DFT results

At the HSE06 level, Hg3ZnF4 in P21/c shows a theoretical smallest direct gap of 2.48 eV.